rev-vdW-DF2 gives the band of the C-H stretch of CH bonded to two C (the lower in wavenumber of 2 such; 2 modes per cell) at the reacting site after the step O-H* + Hf(MeCp)2Me(OMe) → O-Hf(MeCp)2(OMe)* + CH4 on hydroxylated α-Al2O3(0001), with 15.3 bridging OH per nm² (1.4 nm² cell) (remark: not checked against measurements; the product may have lower forms) an infrared band strength per cell for out-of-plane polarisation of 12 km/mol.
a collision-limit estimate on ωB97M-V//PBE0-D3(BJ) with Lindemann falloff gives the gas-phase reaction CH3C(CH3)NH → CH3CNH + CH3 (remark: not checked against measurements) a log10 of an upper bound on the rate constant in s⁻¹ at 300 °C, in 100 Pa of N2 of -15.1.
B2GP-PLYP-D3(BJ)//ωB97X-D3(BJ) predicts that the gas-phase dissociative ionization e⁻ + NiF(OH) → Ni(OH) + F⁺ + 2 e⁻ (remark: not checked against measurements; spin-contaminated; an electronic state is unsure) has a thermodynamic energy threshold E_thr at 0 K of 22.84 eV.
r2SCAN on r2SCAN+rVV10 geometries gives Y in place of Hf at the 180° domain wall on (100) in polar orthorhombic (Pca21) HfO2 (with the tetragonal pattern kept and the polar layers in register, charge -1, defect at (0, 0, 0) of the non-polar parent's cell, one defect per 51 Å² of wall) (remark: not checked against measurements; uncorrected for its images' field, which can attract the wall) an absolute value of the defect energy difference between the two domains of 0.005 eV.
HSE06 on r2SCAN+rVV10 geometries gives orthorhombic antipolar ZrO2 (space group No. 61, Pbca) containing aluminum on 3.12% and tantalum on 3.12% of its cation sites (relaxed lattice parameters and positions (zero stress), one Zr30AlTaO64 SQS, no configurational averaging) (remark: not checked against measurements) an energy relative to the polar orthorhombic Pca2_1 phase of 0.8 meV per formula unit.
r2SCAN on r2SCAN+rVV10 geometries gives a C atom (bonded to 2 H and 2 C) of intact adsorbed EtCOOH on bare (001) surface of C54-TiSi2 (adsorbate coverage of 0.64 per nm²) (remark: the thin slab distorts; the surface is metastable, as it has a lower form; a bond of the surface opens) a Q_Bader of C (ground state) of 0.07 e, a C Bader charge (core-hole state, incl. hole charge) of -1.05 e and a core-hole-induced increase in the adsorbate's Bader electron count (overestimates CT) of 0.37.
PBE0-D3(BJ) gives gaseous ScCp2(iBu) a molecular dipole moment of 0.63 D, a HOMO level of -5.85 eV, a computed H-L gap of 4.74 eV, a zero-point vibrational energy (ZPVE) of 759.2 kJ/mol, a standard molar entropy S°_m(298 K) of 505 J/(mol K) and a harmonic frequency of the mode with the highest IR intensity of 802 cm-1.
r2SCAN+rVV10 predicts that the reaction Cl(g) → Cl(surface) on Ir(111), with a quarter layer of O in fcc hollows (2×2), after adsorbing 11.8 Cl per nm² (1.02 nm² cell) (remark: this method missed its lab check; a rebuilt layer, which a real surface needn't reach; r2SCAN+rVV10's magnetism here may be an artefact) has a ΔEr averaged over coverage from 0 to this value of -2.45 eV.